At the r2SCAN meta-GGA level, intermetallic TiRu2Be (Fm-3m) shows a formation enthalpy of -0.43 eV per atom.